Calculated properties

## GeH4 [#44]
r2SCAN+rVV10 results
net spin moment: 0.00 μB/atom

## Na23Tb3Mn10O36 [#1]
r2SCAN+U results
remark: 4f moments left out; the magnetic order is undecided
largest local moment: 2.71 μ_B
lowest energy among non-FM spin configurations, referenced to FM: -5 meV per magnetic atom

## KGdPd6 [#225]
r2SCAN meta-GGA results
remark: the magnetic order is undecided
largest local moment: 7.02 μ_B
saturation magnetic polarisation J_s: 0.00 T
magnitude of the spin polarization at the Fermi level: 0.0 %
lowest energy among non-FM spin configurations, referenced to FM: -1 meV per magnetic atom

## NaTl3S4 [#97]
r2SCAN meta-GGA results
volume: 25.2 Å³/atom

## Sr2OsO5 [#15]
a study of an altermagnet's splitting in HSE06 (with r2SCAN's k-mesh correction) results
remark: from a coarse k-mesh
HSE06 mean altermagnetic band splitting: 0.045 eV

## UNpCl8 [#82]
r2SCAN+U results
heat of formation: -2.11 eV per atom

## Tl2CuF4 [#139]
r2SCAN+rVV10 results
density ρ: 7.92 g/cm^3
energy relative to the most stable decomposition products: 3 meV per atom
cohesion energy: 3.68 eV per atom

## FeRhSbO6 [#102], double counting: following, kelvin: 600
PBEsol+DMFT at 600 K, paramagnetic results
DMFT band gap in the paramagnetic phase: 0.0 eV
largest dynamically screened local magnetic moment along a single axis in the paramagnetic phase (DMFT): 4.1 μ_B
largest single-axis instantaneous local moment from dynamical mean-field theory: 4.20 μ_B

## Cs2CuSb [#63]
r2SCAN meta-GGA results
r2SCAN-calculated ε_inf: 6.22

## BiSeBr [#62]
an optimally tuned hybrid (PBE-based, with a spin-orbit correction) results
theoretical smallest vertical gap minus fundamental gap at the optimally tuned hybrid level: 0.09 eV

## AcOsO4 [#36]
r2SCAN meta-GGA results
volume: 13.7 Å³/atom

## CuPaO4 [P4/nmm]
r2SCAN+rVV10 results
volume: 13.2 Å³/atom

## CdGaCrF5 [#47]
r2SCAN+U results
largest local moment: 2.92 μ_B
saturation magnetic polarisation J_s: 0.00 T
lowest energy among non-FM spin configurations, referenced to FM: -30.7 meV per magnetic atom

## KMgI3 [#148]
r2SCAN+rVV10 results
net spin moment: 0.00 μB/atom

## Ce3Si2B12 [#65]
r2SCAN meta-GGA results
theoretical bandgap: 0.00 eV

## FeAlO2(OH)2 [#43]
r2SCAN meta-GGA results
maximal altermagnetic spin-splitting energy: 0.40 eV
average altermagnetic spin splitting: 0.099 eV
energy of the lowest non-altermagnetic order relative to the lowest altermagnetic order: 79.8 meV per magnetic atom

## V2MnSi2 [#127]
r2SCAN meta-GGA results
net spin moment: 0.00 μB/atom

## YCr4Ti3O12 [#148]
r2SCAN+U results
net spin moment: 0.75 μB/atom

## NaV3O8 [C2/c]
r2SCAN+U results
heat of formation: -2.29 eV per atom

## ZrNbOs2 [#225]
r2SCAN meta-GGA results
heat of formation: -0.37 eV per atom

## TiNbW2O8 [#8]
DFT (PBEsol) results
net spin moment: 0.00 μB/atom

## CsNaTa2O6 [#225]
r2SCAN meta-GGA results
bulk modulus K: 204 GPa

## α-Mg3Bi2
r2SCAN meta-GGA results
heat of formation: -0.32 eV per atom
experimental value: formation enthalpy -126.8 kJ/mol

## MoFeGe3 [#116]
r2SCAN meta-GGA results
largest local moment: 2.36 μ_B
saturation magnetic polarisation J_s: 0.29 T
magnitude of the spin polarization at the Fermi level: 99 %
lowest energy among non-FM spin configurations, referenced to FM: 59 meV per magnetic atom